Computed values

fluorinated bixbyite Y2O3(111), with 3.1 bridging F per nm², surface Y atom (bonded to 5 O, and to Cl of the adsorbate; 1.4 Å below the adsorbate-free surface's top heavy atom) beside reacted MoO2Cl2 (split into ClMoO2 (on O and Y) and Cl (on Y)), coverage 0.52 per nm² | HSE06 ΔSCF on r²SCAN+rVV10 geometries (remark: its lab check passed, but had no case like this; its calibration, in a metal, may not carry over; other products may be lower; less sure for a transition metal in a compound) | BE(Y 3d5/2) relative to E_vac of the surface prior to adsorption (single-line experimental calibration): 161.50 eV